{"formula": "substitutional nitrogen (N_O) near the interface in an amorphous HfO2-on-In3GaZn2O8 stack, both layers amorphous", "case": "a-In3GaZn2O8 side, 2.6 Å from interface 1, local coordination 3 In + 1 Zn", "xc": "HSE06", "remark": "one site in one model; includes a wider rearrangement of the stack; this method missed its lab check", "effective electron correlation energy, U_eff, of the defect in charge state +1 [eV]": 0.29, "effective electron correlation energy, U_eff, of the defect in charge state 0 [eV]": -0.55}
{"formula": "interstitial O in amorphous In-Zn oxide (In:Zn = 5:1)", "case": "at a site where it rests at charge 0 as a peroxide ion, with O bonded to Zn at 1.98 Å, Zn at 2.05 Å, In at 2.22 Å, and O bonded to Zn at 2.01 Å, In at 2.42 Å, In at 2.44 Å", "xc": "r²SCAN", "remark": "a learned potential made the glass; not checked against measurements, and a related check on crystals missed; a single hole may be bound too weakly; one site in one model; includes a lasting rearrangement of the glass; a lower form of another sort isn't counted; the holes would rather be in the valence band", "effective correlation energy U_eff [eV]": -0.96}
{"formula": "interstitial indium near the interface between amorphous HfO2 and the underlying amorphous InGaZn4O7", "case": "distance to interface 1 = 0.4 Å, in a-HfO2, CN(O) = 4 at q = +3, CN(O) = 3 at q = +1", "xc": "TASK", "remark": "one site in one model; includes a wider rearrangement of the stack; the defect moves or rebonds away from this site; not converged with the cell's size; its depth differs with its charge; the same calculation in HSE06 missed its lab check", "effective electron correlation energy, U_eff, of the defect in charge state +2 [eV]": -1.18}
{"formula": "an N vacancy near the interface of SiO2 on GaN(1-100)", "case": "6.2 Å into the GaN from interface 1, at a site bonded to 4 Ga", "xc": "HISS", "remark": "one site in one model; the same calculation in HSE06 missed its lab check", "effective electron correlation energy, U_eff, of the defect in charge state +2 [eV]": -0.03, "effective electron correlation energy, U_eff, of the defect in charge state +1 [eV]": 2.64, "effective electron correlation energy, U_eff, of the defect in charge state 0 [eV]": 0.14}
{"formula": "extra oxygen atom in an interstitial position near the Al2O3/SiC(0001) boundary (4H polytype)", "case": "0.4 Å into the amorphous Al2O3 from interface 2, the C face, (000-1), of 4H-SiC against Al2O3, bonded to 1 C + 2 Si at charge +2, bonded to 1 Al + 1 C at charge -2", "xc": "TASK", "remark": "one site in one model; its depth differs with its charge; the same calculation in HSE06 missed its lab check", "effective electron correlation energy, U_eff, of the defect in charge state +1 [eV]": -0.86}
{"formula": "an Al vacancy near the interface of SiO2 on the polar faces of Al0.25Ga0.75N", "case": "5.8 Å into the Al0.25Ga0.75N from interface 1, the metal face, (0001), of Al0.25Ga0.75N against SiO2, at a site bonded to 4 N", "xc": "HISS", "remark": "one site in one model; not converged with the cell's size; an unsure charge correction; the same calculation in HSE06 missed its lab check", "effective electron correlation energy, U_eff, of the defect in charge state -2 [eV]": 0.47}
{"formula": "O vacancy near the interface of nitrided SiO2 on Si0.75Ge0.25(110) strained to Si", "case": "at a depth of 3.4 Å in amorphous SiO2 from interface 1, 2-fold coordinated by Si", "xc": "TASK", "remark": "one site in one model; the same calculation in HSE06 missed its lab check", "effective electron correlation energy, U_eff, of the defect in charge state +1 [eV]": -1.66}
{"formula": "a C vacancy near the interface of SiO2 on the polar faces of 4H-SiC (model 3)", "case": "1.2 Å into the 4H-SiC from interface 1, the Si face, (0001), of 4H-SiC against SiO2, at a site bonded to 4 Si", "xc": "HISS", "remark": "one site in one model; not converged with the cell's size; the same calculation in HSE06 missed its lab check", "effective electron correlation energy, U_eff, of the defect in charge state -1 [eV]": 0.08}
{"formula": "Si on Hf's site near the interface of monoclinic HfO2(001) on amorphous SiO2", "case": "site 3.9 Å inside monoclinic HfO2, counted from interface 1, coordinated to 7 O", "xc": "TASK", "remark": "one site in one model; the same calculation in HSE06 missed its lab check", "effective electron correlation energy, U_eff, of the defect in charge state -1 [eV]": -0.18}
{"formula": "interstitial hydrogen near the interface between amorphous HfO2 and the underlying amorphous In2O3", "case": "host a-HfO2, depth from interface 1: 3.4 Å, bonded neighbors: 1 O at q = +1, 2 Hf at q = -1", "xc": "TASK", "remark": "one site in one model; not converged with the cell's size; its depth differs with its charge; the same calculation in HSE06 missed its lab check", "effective electron correlation energy, U_eff, of the defect in charge state 0 [eV]": -5.13}
{"formula": "a Si vacancy near the interface of Al2O3 on Si(001)", "case": "8.6 Å into the Si from interface 2, the lower (001) face of Si against Al2O3, at a site bonded to 4 Si", "xc": "HISS", "remark": "one site in one model; a broken-symmetry spin state; the same calculation in HSE06 missed its lab check", "effective electron correlation energy, U_eff, of the defect in charge state 0 [eV]": 0.75}
{"formula": "interstitial oxygen near the interface between amorphous HfO2 and the underlying amorphous InGa3Zn2O8", "case": "distance to interface 1 = 0.7 Å, in a-HfO2, CN(O) = 2 at q = +2, CN(Hf) = 2 and CN(Zn) = 2 at q = -2", "xc": "r²SCAN", "remark": "one site in one model; includes a wider rearrangement of the stack; not converged with the cell's size; the same calculation in HSE06 missed its lab check", "effective electron correlation energy, U_eff, of the defect in charge state +1 [eV]": 0.29, "effective electron correlation energy, U_eff, of the defect in charge state 0 [eV]": 0.65, "effective electron correlation energy, U_eff, of the defect in charge state -1 [eV]": -0.44}
{"formula": "interstitial H near the interface of pseudomorphic In0.5Ga0.5As on InP(001)", "case": "3.1 Å into the In0.5Ga0.5As from interface 1, bonded to 1 As at charge +1, bonded to 1 Ga at charge -1", "xc": "TASK", "remark": "one site in one model; its depth differs with its charge; the same calculation in HSE06 missed its lab check", "effective electron correlation energy, U_eff, of the defect in charge state 0 [eV]": -0.76}
{"formula": "interstitial O near the interface of SiO2 on Si(111)", "case": "2.9 Å into the amorphous SiO2 from interface 1, bonded to 1 O + 1 Si at charge 0, bonded to 2 Si at charge -2", "xc": "r²SCAN", "remark": "one site in one model; includes a wider rearrangement of the stack; the same calculation in HSE06 missed its lab check", "effective electron correlation energy, U_eff, of the defect in charge state -1 [eV]": -0.83}
{"formula": "interstitial H in the near-interface region of the Al2O3/In0.5Ga0.5As(110) system", "case": "0.3 Å into the amorphous Al2O3 from interface 2, the lower (110) face of In0.5Ga0.5As against Al2O3, bonded to 1 As at charge +1, bonded to 1 As at charge -1", "xc": "HSE06", "remark": "one site in one model; includes a wider rearrangement of the stack; this method missed its lab check", "effective electron correlation energy, U_eff, of the defect in charge state 0 [eV]": 0.32}
{"formula": "interstitial H near the interface of amorphous Al2O3 on ZnO(11-20)", "case": "5.5 Å into ZnO from interface 1, charge +1 configuration bonded to 1 O, charge -1 configuration bonded to 3 Zn", "xc": "HISS", "remark": "one site in one model; the same calculation in HSE06 missed its lab check", "effective electron correlation energy, U_eff, of the defect in charge state 0 [eV]": -2.33}